Simulation summary

compound	symmetry	case	theory	remark	electron band mass [m₀]
Al6As5N	P31m	-	hybrid DFT (HSE06)	-	0.16
BeCdSe2	I-42d	-	SCAN	-	0.18
Li2SeI6	R-3	-	r²SCAN+D3(BJ)	-	0.88
GeO	Pca2_1	two-dimensional crystal, 1-layer-thick film	hybrid DFT (HSE06)	-	0.90
ordered AgCNTe0.5S0.5	Pmn2_1	-	DFT (r2SCAN)	-	0.64
TeSe3O8	Pm	-	r²SCAN+D3(BJ)	doubtful	1.83
CsMgP	P4/nmm	-	TPSS	-	0.43
ordered Ba1.5Sr0.5SnTe3	P1	-	DFT (r2SCAN)	doubtful	0.33
Mg2ZnS2Se	Cmc21	-	DFT (r2SCAN)	-	0.23
ordered Y3GaSe0.5S5.5	Cm	-	DFT (r2SCAN)	doubtful	0.67
Mg3Se2Te	Cc	-	DFT (r2SCAN)	-	0.21
Cs2AuCuSe2	C2/m	-	SG4	-	0.41